Relaxed structures from a DFT study of Cr on Ta's site at the ⟨100⟩ edge dislocation in Ta (Im-3m)

They can include metastable forms and reference structures, such as a clean host or a free molecule. Learned potentials proposed many of the starting structures, and made any amorphous part.

The defect in the dipole's cell (CrTa407), relaxed in PBEsol with the first 200 atoms held:
408
Lattice="28.0768 0 0 0.112 27.8346 2.3206 0 0 9.2825" pbc="T T T"
Ta 12.309 1.242 2.318
Ta 5.327 1.472 2.318
Ta 8.729 1.502 2.318
Ta 14.313 3.249 2.318
Ta 3.347 3.497 2.319
Ta 10.697 3.538 2.317
Ta 7.019 3.828 2.317
Ta 16.106 5.436 2.319
Ta 19.435 5.353 2.319
Ta 26.097 5.458 2.318
Ta 1.37 5.593 2.318
Ta 12.763 5.572 2.317
Ta 4.778 5.749 2.321
Ta 9.258 5.774 2.313
Ta 17.836 7.697 2.318
Ta 21.106 7.659 2.319
Ta 24.381 7.711 2.319
Ta 14.589 7.81 2.318
Ta 27.636 7.831 2.318
Ta 2.739 8.019 2.319
Ta 11.427 8.005 2.315
Ta 5.71 8.284 2.317
Ta 8.484 8.375 2.315
Ta 19.503 10.005 2.319
Ta 22.727 10.01 2.32
Ta 16.317 10.117 2.317
Ta 25.921 10.127 2.32
Ta 0.963 10.323 2.319
Ta 13.211 10.316 2.317
Ta 4.005 10.595 2.318
Ta 10.188 10.617 2.316
Ta 7.082 10.804 2.316
Ta 14.852 12.637 2.318
Ta 2.404 12.882 2.318
Ta 11.787 12.89 2.317
Ta 5.515 13.109 2.318
Ta 8.672 13.114 2.316
Ta 3.933 15.4 2.317
Ta 10.266 15.406 2.318
Ta 7.101 15.495 2.317
Ta 5.497 17.825 2.317
Ta 8.721 17.83 2.318
Ta 10.388 20.138 2.319
Ta 7.118 20.176 2.318
Ta 5.461 22.47 2.318
Ta 8.789 22.482 2.318
Ta 10.51 24.734 2.319
Ta 7.131 24.783 2.318
Ta 5.442 27.041 2.318
Ta 8.841 27.06 2.318
Ta 3.553 1.359 4.638
Ta 10.469 1.425 4.638
Ta 7.043 1.525 4.638
Ta 1.551 3.376 4.639
Ta 12.562 3.352 4.638
Ta 5.207 3.688 4.639
Ta 8.789 3.801 4.638
Ta 17.769 5.387 4.64
Ta 24.431 5.407 4.639
Ta 14.436 5.5 4.639
Ta 27.765 5.52 4.638
Ta 11.097 5.629 4.637
Ta 3.053 5.663 4.64
Ta 6.778 5.936 4.645
Ta 16.206 7.748 4.639
Ta 19.47 7.666 4.639
Ta 22.744 7.674 4.64
Ta 26.014 7.767 4.639
Ta 1.161 7.909 4.639
Ta 12.992 7.902 4.637
Ta 4.266 8.111 4.638
Ta 9.918 8.076 4.635
Ta 7.119 8.6 4.637
Ta 17.903 10.046 4.639
Ta 21.115 9.994 4.641
Ta 24.33 10.056 4.641
Ta 14.75 10.207 4.638
Ta 27.495 10.216 4.64
Ta 2.487 10.444 4.639
Ta 11.692 10.442 4.636
Ta 5.509 10.768 4.638
Ta 8.679 10.779 4.637
Ta 0.867 12.76 4.639
Ta 13.315 12.758 4.638
Ta 3.943 13.016 4.638
Ta 10.246 13.026 4.637
Ta 7.096 13.143 4.637
Ta 11.829 15.316 4.639
Ta 5.514 15.464 4.637
Ta 8.687 15.472 4.638
Ta 7.109 17.841 4.638
Ta 10.322 17.789 4.639
Ta 5.48 20.161 4.638
Ta 8.754 20.169 4.639
Ta 10.455 22.448 4.638
Ta 7.124 22.491 4.639
Ta 5.441 24.76 4.639
Ta 8.823 24.775 4.639
Ta 10.546 27.007 4.639
Ta 7.143 27.07 4.639
Ta 12.309 1.242 6.959
Ta 5.327 1.472 6.959
Ta 8.729 1.501 6.959
Ta 14.313 3.249 6.96
Ta 3.347 3.497 6.96
Ta 10.697 3.538 6.958
Ta 7.019 3.828 6.959
Ta 16.106 5.436 6.96
Ta 19.435 5.353 6.96
Ta 26.097 5.458 6.959
Ta 1.37 5.593 6.959
Ta 12.763 5.572 6.958
Ta 4.778 5.749 6.962
Ta 9.258 5.774 6.954
Ta 17.836 7.697 6.96
Ta 21.106 7.659 6.961
Ta 24.381 7.711 6.96
Ta 14.589 7.81 6.959
Ta 27.636 7.831 6.959
Ta 2.739 8.019 6.96
Ta 11.427 8.005 6.956
Ta 5.71 8.284 6.958
Ta 8.484 8.375 6.956
Ta 19.503 10.005 6.96
Ta 22.727 10.01 6.962
Ta 16.317 10.117 6.959
Ta 25.921 10.127 6.961
Ta 0.963 10.323 6.96
Ta 13.211 10.316 6.958
Ta 4.005 10.595 6.959
Ta 10.188 10.617 6.957
Ta 7.082 10.804 6.958
Ta 14.852 12.637 6.959
Ta 2.404 12.882 6.959
Ta 11.787 12.89 6.958
Ta 5.515 13.109 6.959
Ta 8.672 13.114 6.957
Ta 3.933 15.4 6.958
Ta 10.266 15.406 6.959
Ta 7.101 15.495 6.958
Ta 5.497 17.825 6.958
Ta 8.721 17.83 6.959
Ta 10.388 20.138 6.96
Ta 7.118 20.176 6.959
Ta 5.461 22.47 6.96
Ta 8.789 22.482 6.959
Ta 10.51 24.734 6.96
Ta 7.131 24.783 6.959
Ta 5.442 27.041 6.959
Ta 8.841 27.06 6.96
Ta 3.553 1.359 9.279
Ta 10.469 1.425 9.279
Ta 7.043 1.525 9.279
Ta 1.551 3.376 9.28
Ta 12.562 3.352 9.279
Ta 5.206 3.688 9.28
Ta 8.789 3.801 9.279
Ta 17.769 5.387 9.281
Ta 24.431 5.407 9.279
Ta 14.436 5.5 9.28
Ta 27.765 5.52 9.279
Ta 11.097 5.629 9.277
Ta 3.053 5.663 9.281
Ta 6.778 5.936 9.285
Ta 16.206 7.748 9.28
Ta 19.47 7.666 9.28
Ta 22.744 7.674 9.281
Ta 26.014 7.767 9.28
Ta 1.161 7.909 9.28
Ta 12.992 7.902 9.277
Ta 4.266 8.111 9.279
Ta 9.918 8.076 9.276
Ta 7.119 8.6 9.277
Ta 17.903 10.046 9.279
Ta 21.115 9.994 9.281
Ta 24.33 10.056 9.282
Ta 14.75 10.207 9.279
Ta 27.495 10.216 9.28
Ta 2.487 10.444 9.28
Ta 11.692 10.442 9.277
Ta 5.509 10.768 9.279
Ta 8.679 10.779 9.277
Ta 0.867 12.76 9.28
Ta 13.315 12.758 9.279
Ta 3.943 13.016 9.279
Ta 10.246 13.026 9.278
Ta 7.096 13.143 9.278
Ta 11.829 15.316 9.28
Ta 5.514 15.464 9.278
Ta 8.687 15.472 9.279
Ta 7.109 17.841 9.278
Ta 10.322 17.789 9.28
Ta 5.48 20.161 9.279
Ta 8.754 20.169 9.28
Ta 10.455 22.448 9.279
Ta 7.125 22.491 9.279
Ta 5.441 24.76 9.28
Ta 8.823 24.775 9.28
Ta 10.546 27.007 9.279
Ta 7.143 27.07 9.279
Ta 19.932 21.866 1.83
Ta 19.364 0.762 2.319
Ta 22.794 0.82 2.32
Ta 15.966 0.873 2.319
Ta 26.274 0.986 2.319
Ta 1.75 1.219 2.318
Ta 17.703 3.082 2.319
Ta 21.081 3.052 2.319
Ta 24.465 3.135 2.318
Ta 27.894 3.286 2.318
Ta 22.759 5.372 2.318
Ta 17.964 12.418 2.318
Ta 21.128 12.352 2.318
Ta 24.287 12.449 2.319
Ta 27.396 12.646 2.318
Ta 19.555 14.717 2.316
Ta 22.706 14.763 2.316
Ta 16.424 14.915 2.318
Ta 25.798 14.969 2.318
Ta 0.804 15.195 2.319
Ta 13.367 15.204 2.32
Ta 21.133 17.048 2.31
Ta 17.978 17.149 2.313
Ta 24.178 17.291 2.314
Ta 14.988 17.529 2.319
Ta 27.232 17.514 2.318
Ta 2.293 17.699 2.317
Ta 11.901 17.722 2.319
Ta 19.553 19.278 2.327
Ta 22.411 19.624 2.325
Ta 25.468 19.837 2.32
Ta 16.75 19.936 2.32
Ta 0.587 19.989 2.32
Ta 13.629 20.037 2.32
Ta 3.843 20.115 2.317
Ta 23.468 22.085 2.265
Ta 26.879 22.238 2.322
Ta 15.424 22.341 2.32
Ta 2.134 22.366 2.319
Ta 12.117 22.404 2.318
Ta 17.793 24.053 2.331
Ta 24.941 24.358 2.315
Ta 0.359 24.561 2.319
Ta 13.888 24.62 2.319
Ta 3.759 24.71 2.319
Ta 19.496 26.309 2.301
Ta 22.976 26.432 2.319
Ta 16.039 26.45 2.326
Ta 26.528 26.649 2.318
Ta 1.995 26.882 2.318
Ta 12.268 26.932 2.317
Ta 21.377 24.119 2.351
Ta 17.667 0.798 4.637
Ta 21.073 0.775 4.636
Ta 24.524 0.892 4.639
Ta 14.205 1.005 4.64
Ta 28.04 1.093 4.639
Ta 19.392 3.051 4.642
Ta 22.773 3.083 4.639
Ta 16.011 3.154 4.638
Ta 26.172 3.202 4.639
Ta 21.094 5.346 4.639
Ta 19.543 12.358 4.641
Ta 22.712 12.38 4.641
Ta 16.398 12.514 4.639
Ta 25.848 12.539 4.64
Ta 21.132 14.699 4.64
Ta 17.984 14.788 4.641
Ta 24.257 14.856 4.64
Ta 14.899 15.075 4.64
Ta 27.336 15.083 4.639
Ta 2.358 15.307 4.638
Ta 19.544 17.053 4.641
Ta 22.662 17.144 4.64
Ta 16.49 17.365 4.64
Ta 25.694 17.411 4.639
Ta 0.711 17.615 4.639
Ta 13.461 17.642 4.639
Ta 3.891 17.774 4.637
Ta 20.995 19.376 4.639
Ta 18.2 19.624 4.644
Ta 23.906 19.739 4.639
Ta 27.048 19.923 4.639
Ta 15.21 19.955 4.641
Ta 2.21 20.056 4.638
Ta 12.015 20.104 4.639
Ta 21.721 21.974 4.638
Ta 17.227 22.204 4.641
Ta 25.173 22.169 4.639
Ta 0.468 22.303 4.64
Ta 3.797 22.421 4.639
Ta 13.78 22.353 4.639
Ta 19.585 24.008 4.639
Ta 23.166 24.226 4.639
Ta 15.745 24.433 4.639
Ta 26.696 24.459 4.639
Ta 2.068 24.641 4.639
Ta 12.194 24.678 4.639
Ta 17.824 26.317 4.64
Ta 21.206 26.339 4.638
Ta 24.752 26.536 4.64
Ta 14.106 26.748 4.639
Ta 0.227 26.764 4.639
Ta 3.73 26.977 4.638
Ta 17.794 24.053 6.947
Ta 21.378 24.119 6.928
Ta 19.363 0.764 6.96
Ta 22.793 0.824 6.961
Ta 15.969 0.877 6.96
Ta 26.274 0.989 6.96
Ta 1.752 1.22 6.959
Ta 17.7 3.089 6.96
Ta 21.084 3.059 6.961
Ta 24.466 3.137 6.959
Ta 27.893 3.285 6.959
Ta 22.758 5.37 6.96
Ta 17.963 12.418 6.962
Ta 21.128 12.352 6.964
Ta 24.287 12.449 6.961
Ta 27.396 12.646 6.961
Ta 19.555 14.717 6.966
Ta 22.706 14.763 6.964
Ta 16.425 14.916 6.963
Ta 25.798 14.969 6.96
Ta 0.805 15.194 6.959
Ta 13.366 15.203 6.958
Ta 21.134 17.048 6.971
Ta 17.978 17.148 6.969
Ta 24.178 17.291 6.964
Ta 14.987 17.529 6.961
Ta 27.232 17.513 6.961
Ta 2.294 17.699 6.957
Ta 11.9 17.722 6.959
Ta 19.555 19.277 6.956
Ta 22.411 19.622 6.954
Ta 25.468 19.837 6.959
Ta 16.749 19.935 6.964
Ta 0.587 19.989 6.958
Ta 13.629 20.036 6.96
Ta 3.843 20.115 6.958
Ta 23.469 22.085 7.013
Ta 26.878 22.236 6.956
Ta 15.425 22.341 6.958
Ta 2.134 22.366 6.959
Ta 12.117 22.404 6.959
Ta 24.942 24.358 6.962
Ta 0.359 24.56 6.959
Ta 13.888 24.62 6.959
Ta 3.759 24.71 6.959
Ta 19.497 26.309 6.976
Ta 22.975 26.431 6.959
Ta 16.039 26.45 6.953
Ta 26.528 26.649 6.96
Ta 1.995 26.881 6.958
Ta 12.269 26.931 6.959
Ta 19.931 21.866 7.444
Ta 17.667 0.797 9.282
Ta 21.074 0.774 9.286
Ta 24.524 0.892 9.282
Ta 14.205 1.005 9.28
Ta 28.04 1.093 9.279
Ta 19.392 3.05 9.279
Ta 22.773 3.083 9.281
Ta 16.011 3.154 9.281
Ta 26.172 3.202 9.28
Ta 21.094 5.346 9.282
Ta 19.542 12.362 9.282
Ta 22.713 12.384 9.282
Ta 16.398 12.515 9.28
Ta 25.848 12.538 9.281
Ta 21.13 14.72 9.282
Ta 17.987 14.8 9.282
Ta 24.258 14.86 9.281
Ta 14.893 15.069 9.28
Ta 27.341 15.078 9.28
Ta 2.358 15.308 9.28
Ta 19.559 17.095 9.282
Ta 22.656 17.181 9.281
Ta 16.487 17.36 9.282
Ta 25.697 17.404 9.28
Ta 0.714 17.613 9.279
Ta 13.462 17.639 9.28
Ta 3.891 17.774 9.278
Ta 18.22 19.648 9.283
Ta 21.019 19.612 9.281
Ta 23.931 19.745 9.281
Ta 27.061 19.91 9.28
Ta 15.207 19.957 9.282
Ta 2.212 20.057 9.28
Ta 12.017 20.102 9.28
Cr 21.948 22.019 9.28
Ta 17.233 22.211 9.282
Ta 25.221 22.165 9.28
Ta 0.469 22.302 9.28
Ta 3.797 22.422 9.28
Ta 13.779 22.353 9.28
Ta 19.634 24.028 9.281
Ta 23.139 24.22 9.279
Ta 15.735 24.437 9.28
Ta 26.708 24.47 9.28
Ta 2.07 24.642 9.28
Ta 12.197 24.679 9.28
Ta 17.787 26.339 9.28
Ta 21.241 26.363 9.279
Ta 24.744 26.532 9.281
Ta 14.112 26.747 9.28
Ta 0.23 26.766 9.279
Ta 3.731 26.977 9.279

The defect in the dipole's cell (CrTa407), relaxed in PBEsol with the first 194 atoms held:
408
Lattice="28.0768 0 0 0.112 27.8346 2.3206 0 0 9.2825" pbc="T T T"
Ta 19.383 0.775 2.318
Ta 22.782 0.793 2.319
Ta 15.951 0.914 2.319
Ta 26.24 0.953 2.319
Ta 17.715 3.101 2.318
Ta 21.093 3.052 2.319
Ta 24.468 3.122 2.318
Ta 14.313 3.249 2.318
Ta 27.883 3.274 2.318
Ta 3.347 3.497 2.319
Ta 10.697 3.538 2.317
Ta 7.019 3.828 2.317
Ta 16.106 5.436 2.319
Ta 19.435 5.353 2.319
Ta 22.764 5.365 2.319
Ta 26.097 5.458 2.318
Ta 1.37 5.593 2.318
Ta 12.763 5.572 2.317
Ta 4.778 5.749 2.321
Ta 9.258 5.774 2.313
Ta 17.836 7.697 2.318
Ta 21.106 7.659 2.319
Ta 24.381 7.711 2.319
Ta 14.589 7.81 2.318
Ta 27.636 7.831 2.318
Ta 2.739 8.019 2.319
Ta 11.427 8.005 2.315
Ta 5.71 8.284 2.317
Ta 8.484 8.375 2.315
Ta 19.503 10.005 2.319
Ta 22.727 10.01 2.32
Ta 16.317 10.117 2.317
Ta 25.921 10.127 2.32
Ta 0.963 10.323 2.319
Ta 13.211 10.316 2.317
Ta 21.123 12.34 2.32
Ta 17.958 12.429 2.319
Ta 24.292 12.435 2.32
Ta 19.552 14.721 2.321
Ta 22.71 14.726 2.319
Ta 21.143 17.031 2.32
Ta 19.74 19.46 2.322
Ta 22.514 19.551 2.32
Ta 18.967 22.061 2.325
Ta 23.446 22.086 2.318
Ta 21.206 24.007 2.319
Ta 19.495 26.333 2.319
Ta 22.897 26.362 2.319
Ta 17.678 0.828 4.639
Ta 21.081 0.765 4.639
Ta 24.498 0.855 4.64
Ta 19.401 3.06 4.639
Ta 22.783 3.075 4.639
Ta 16.023 3.164 4.639
Ta 26.164 3.188 4.639
Ta 1.551 3.376 4.639
Ta 12.562 3.352 4.638
Ta 5.207 3.688 4.639
Ta 8.789 3.801 4.638
Ta 21.1 5.344 4.639
Ta 17.769 5.387 4.64
Ta 24.431 5.407 4.639
Ta 14.436 5.5 4.639
Ta 27.765 5.52 4.638
Ta 11.097 5.629 4.637
Ta 3.053 5.663 4.64
Ta 6.778 5.936 4.645
Ta 16.206 7.748 4.639
Ta 19.47 7.666 4.639
Ta 22.744 7.674 4.64
Ta 26.014 7.767 4.639
Ta 1.161 7.909 4.639
Ta 12.992 7.902 4.637
Ta 4.266 8.111 4.638
Ta 9.918 8.076 4.635
Ta 7.119 8.6 4.637
Ta 17.903 10.046 4.639
Ta 21.115 9.994 4.641
Ta 24.33 10.056 4.641
Ta 14.75 10.207 4.638
Ta 27.495 10.216 4.64
Ta 19.537 12.363 4.64
Ta 22.71 12.371 4.641
Ta 16.396 12.52 4.639
Ta 25.858 12.526 4.64
Ta 21.129 14.691 4.641
Ta 17.979 14.809 4.641
Ta 24.281 14.818 4.64
Ta 19.545 17.056 4.641
Ta 22.715 17.067 4.64
Ta 21.105 19.235 4.641
Ta 21.446 21.899 4.638
Ta 19.435 24.034 4.64
Ta 23.018 24.146 4.639
Ta 21.181 26.31 4.64
Ta 17.755 26.41 4.64
Ta 24.671 26.476 4.64
Ta 19.383 0.775 6.96
Ta 22.782 0.793 6.96
Ta 15.951 0.914 6.96
Ta 26.24 0.953 6.96
Ta 17.715 3.101 6.96
Ta 21.093 3.052 6.96
Ta 24.468 3.122 6.959
Ta 14.313 3.249 6.96
Ta 27.883 3.274 6.959
Ta 3.347 3.497 6.96
Ta 10.697 3.538 6.958
Ta 7.019 3.828 6.959
Ta 16.106 5.436 6.96
Ta 19.435 5.353 6.96
Ta 22.764 5.365 6.96
Ta 26.097 5.458 6.959
Ta 1.37 5.593 6.959
Ta 12.763 5.572 6.958
Ta 4.778 5.749 6.962
Ta 9.258 5.774 6.954
Ta 17.836 7.697 6.96
Ta 21.106 7.659 6.961
Ta 24.381 7.711 6.96
Ta 14.589 7.81 6.959
Ta 27.636 7.831 6.959
Ta 2.739 8.019 6.96
Ta 11.427 8.005 6.956
Ta 5.71 8.284 6.958
Ta 8.484 8.375 6.956
Ta 19.503 10.005 6.96
Ta 22.727 10.01 6.962
Ta 16.317 10.117 6.959
Ta 25.921 10.127 6.961
Ta 0.963 10.323 6.96
Ta 13.211 10.316 6.958
Ta 21.123 12.34 6.962
Ta 17.958 12.429 6.96
Ta 24.292 12.435 6.961
Ta 19.552 14.721 6.962
Ta 22.71 14.726 6.961
Ta 21.143 17.031 6.961
Ta 19.741 19.461 6.963
Ta 22.515 19.551 6.961
Ta 18.966 22.062 6.966
Ta 23.446 22.086 6.959
Ta 21.206 24.007 6.961
Ta 19.495 26.333 6.96
Ta 22.897 26.362 6.96
Ta 17.678 0.828 9.28
Ta 21.081 0.765 9.28
Ta 24.498 0.855 9.281
Ta 19.401 3.06 9.28
Ta 22.783 3.075 9.28
Ta 16.023 3.164 9.28
Ta 26.164 3.188 9.28
Ta 1.551 3.376 9.28
Ta 12.562 3.352 9.279
Ta 5.206 3.688 9.28
Ta 8.789 3.801 9.279
Ta 21.1 5.343 9.28
Ta 17.769 5.387 9.281
Ta 24.431 5.407 9.279
Ta 14.436 5.5 9.28
Ta 27.765 5.52 9.279
Ta 11.097 5.629 9.277
Ta 3.053 5.663 9.281
Ta 6.778 5.936 9.285
Ta 16.206 7.748 9.28
Ta 19.47 7.666 9.28
Ta 22.744 7.674 9.281
Ta 26.014 7.767 9.28
Ta 1.161 7.909 9.28
Ta 12.992 7.902 9.277
Ta 4.266 8.111 9.279
Ta 9.918 8.076 9.276
Ta 7.119 8.6 9.277
Ta 17.903 10.046 9.279
Ta 21.115 9.994 9.281
Ta 24.33 10.056 9.282
Ta 14.75 10.207 9.279
Ta 27.495 10.216 9.28
Ta 19.537 12.363 9.281
Ta 22.71 12.371 9.282
Ta 16.395 12.52 9.279
Ta 25.858 12.526 9.28
Ta 21.129 14.691 9.282
Ta 17.979 14.809 9.282
Ta 24.282 14.818 9.281
Ta 19.545 17.056 9.282
Ta 22.715 17.067 9.281
Ta 21.105 19.235 9.282
Ta 21.447 21.899 9.277
Ta 19.435 24.034 9.281
Ta 23.018 24.146 9.28
Ta 21.181 26.31 9.28
Ta 17.755 26.41 9.281
Ta 24.671 26.476 9.281
Ta 1.741 1.213 2.318
Ta 12.308 1.241 2.318
Ta 5.327 1.469 2.319
Ta 8.729 1.498 2.319
Ta 4.005 10.596 2.318
Ta 10.188 10.618 2.316
Ta 7.081 10.804 2.317
Ta 14.849 12.639 2.318
Ta 27.406 12.643 2.319
Ta 2.406 12.886 2.318
Ta 11.784 12.895 2.317
Ta 5.514 13.107 2.317
Ta 8.672 13.112 2.316
Ta 16.435 14.946 2.319
Ta 25.823 14.954 2.319
Ta 0.827 15.199 2.319
Ta 13.366 15.203 2.319
Ta 3.94 15.407 2.317
Ta 10.259 15.414 2.317
Ta 7.101 15.498 2.317
Ta 18.034 17.218 2.32
Ta 24.222 17.239 2.319
Ta 15.006 17.521 2.32
Ta 27.268 17.514 2.319
Ta 2.315 17.716 2.318
Ta 11.896 17.727 2.319
Ta 5.5 17.836 2.317
Ta 8.718 17.84 2.317
Ta 16.795 19.829 2.322
Ta 25.488 19.815 2.319
Ta 0.598 20.003 2.319
Ta 13.626 20.024 2.319
Ta 3.871 20.126 2.318
Ta 10.361 20.139 2.318
Ta 7.118 20.176 2.317
Ta 26.862 22.239 2.319
Ta 15.452 22.261 2.32
Ta 2.142 22.368 2.32
Ta 12.103 22.391 2.318
Ta 5.465 22.461 2.318
Ta 8.785 22.473 2.317
Ta 17.523 24.296 2.319
Ta 24.88 24.336 2.318
Ta 0.35 24.556 2.319
Ta 13.902 24.581 2.318
Ta 3.766 24.705 2.319
Ta 10.5 24.727 2.319
Ta 7.132 24.784 2.318
Ta 15.911 26.59 2.319
Ta 26.489 26.617 2.319
Ta 1.988 26.876 2.318
Ta 12.269 26.915 2.318
Ta 5.441 27.043 2.318
Ta 8.842 27.062 2.318
Ta 14.159 1.057 4.639
Ta 28.019 1.076 4.639
Ta 3.553 1.357 4.639
Ta 10.47 1.423 4.638
Ta 7.043 1.522 4.638
Ta 2.487 10.446 4.64
Ta 11.692 10.444 4.637
Ta 5.51 10.771 4.639
Ta 8.678 10.781 4.638
Ta 0.869 12.763 4.639
Ta 13.312 12.761 4.639
Ta 3.944 13.02 4.639
Ta 10.244 13.03 4.638
Ta 7.096 13.151 4.637
Ta 14.904 15.079 4.639
Ta 27.362 15.077 4.64
Ta 2.375 15.315 4.641
Ta 11.821 15.323 4.641
Ta 5.515 15.47 4.641
Ta 8.686 15.478 4.643
Ta 16.53 17.394 4.641
Ta 25.739 17.39 4.638
Ta 0.737 17.623 4.64
Ta 13.466 17.632 4.641
Ta 3.908 17.789 4.643
Ta 7.109 17.836 4.625
Ta 10.307 17.799 4.645
Ta 23.959 19.724 4.639
Ta 18.306 19.76 4.642
Ta 15.23 19.933 4.64
Ta 27.065 19.925 4.638
Ta 2.224 20.067 4.637
Ta 12.005 20.085 4.637
Ta 17.124 22.207 4.641
Ta 25.174 22.172 4.638
Ta 0.469 22.31 4.641
Ta 13.778 22.33 4.64
Ta 3.81 22.417 4.645
Ta 10.439 22.437 4.643
Ta 7.126 22.496 4.627
Ta 15.656 24.481 4.639
Ta 26.679 24.457 4.638
Ta 2.071 24.639 4.641
Ta 12.191 24.663 4.641
Ta 5.444 24.754 4.647
Ta 8.822 24.769 4.646
Ta 0.213 26.752 4.639
Ta 14.057 26.773 4.639
Ta 3.728 26.974 4.639
Ta 10.545 27.002 4.64
Ta 7.143 27.063 4.638
Ta 5.531 20.161 4.704
Ta 8.703 20.168 4.705
Ta 1.741 1.213 6.959
Ta 12.308 1.241 6.959
Ta 5.327 1.469 6.958
Ta 8.729 1.498 6.958
Ta 4.004 10.597 6.96
Ta 10.188 10.619 6.958
Ta 7.081 10.806 6.958
Ta 14.85 12.639 6.959
Ta 27.405 12.642 6.96
Ta 2.406 12.886 6.959
Ta 11.784 12.895 6.958
Ta 5.516 13.116 6.959
Ta 8.671 13.121 6.957
Ta 16.436 14.946 6.961
Ta 25.822 14.954 6.96
Ta 0.826 15.198 6.96
Ta 13.367 15.202 6.96
Ta 3.945 15.417 6.958
Ta 10.253 15.426 6.959
Ta 7.101 15.513 6.958
Ta 18.035 17.218 6.961
Ta 24.221 17.239 6.96
Ta 15.012 17.52 6.961
Ta 27.262 17.512 6.96
Ta 2.313 17.71 6.959
Ta 11.897 17.721 6.96
Ta 5.543 17.896 6.958
Ta 8.672 17.905 6.958
Ta 16.795 19.83 6.963
Ta 25.488 19.816 6.96
Ta 0.592 20.003 6.96
Ta 13.632 20.024 6.96
Ta 3.837 20.121 6.96
Ta 10.394 20.136 6.959
Cr 7.118 20.174 6.958
Ta 26.856 22.24 6.96
Ta 15.458 22.262 6.961
Ta 2.138 22.372 6.961
Ta 5.519 22.393 6.959
Ta 8.733 22.408 6.959
Ta 12.108 22.395 6.959
Ta 17.524 24.297 6.96
Ta 24.879 24.337 6.959
Ta 0.348 24.556 6.96
Ta 13.905 24.582 6.959
Ta 3.774 24.692 6.96
Ta 10.493 24.715 6.96
Ta 7.133 24.766 6.959
Ta 15.912 26.591 6.96
Ta 26.487 26.618 6.96
Ta 1.99 26.874 6.959
Ta 12.268 26.914 6.959
Ta 5.442 27.033 6.959
Ta 8.84 27.052 6.959
Ta 5.53 20.16 9.214
Ta 8.703 20.168 9.213
Ta 14.16 1.057 9.28
Ta 28.018 1.077 9.281
Ta 3.553 1.357 9.28
Ta 10.47 1.423 9.279
Ta 7.042 1.524 9.28
Ta 2.487 10.446 9.281
Ta 11.692 10.443 9.277
Ta 5.51 10.771 9.279
Ta 8.678 10.781 9.277
Ta 0.869 12.763 9.28
Ta 13.312 12.761 9.279
Ta 3.944 13.02 9.279
Ta 10.244 13.03 9.278
Ta 7.096 13.151 9.278
Ta 14.905 15.08 9.28
Ta 27.362 15.077 9.281
Ta 2.375 15.315 9.278
Ta 11.821 15.323 9.278
Ta 5.515 15.47 9.273
Ta 8.685 15.478 9.274
Ta 16.53 17.394 9.283
Ta 25.739 17.39 9.281
Ta 0.737 17.623 9.279
Ta 13.467 17.632 9.279
Ta 3.908 17.789 9.273
Ta 7.108 17.836 9.29
Ta 10.307 17.799 9.275
Ta 23.959 19.724 9.281
Ta 18.306 19.76 9.284
Ta 15.23 19.933 9.283
Ta 27.065 19.925 9.282
Ta 2.223 20.067 9.283
Ta 12.005 20.085 9.282
Ta 17.124 22.207 9.283
Ta 25.174 22.172 9.281
Ta 0.469 22.31 9.28
Ta 13.779 22.33 9.279
Ta 3.81 22.416 9.276
Ta 10.439 22.438 9.273
Ta 7.125 22.497 9.291
Ta 15.656 24.481 9.281
Ta 26.679 24.457 9.281
Ta 2.071 24.639 9.278
Ta 12.192 24.663 9.278
Ta 5.443 24.753 9.272
Ta 8.822 24.769 9.272
Ta 0.213 26.752 9.279
Ta 14.057 26.773 9.279
Ta 3.728 26.974 9.278
Ta 10.545 27.002 9.278
Ta 7.143 27.063 9.28
